Compound & System & Method & Remark & Result \\
\hline
gas-phase reaction Al(CH3)2Cp → Al(CH3)Cp + CH3 & - & a collision-limit estimate on ωB97M(2)//PBE0-D3(BJ) with Lindemann falloff & not checked against measurements & log10 of an upper bound on the rate constant in s⁻¹ at 300 °C, in 100 Pa of N$_2$ -11.8 \\
amorphous InGaZnO_x (In/Ga/Zn molar ratio 10/1/1) & In atom (bonded to 5 O at 2.12 to 2.28 Å), sample 4, generated by quenching, no defect introduced & HSE06 on r2SCAN geometries & such values missed their lab check, which had only other elements; a learned potential made the glass & quadrupole coupling constant C_Q of ¹¹⁵In 98 MHz \\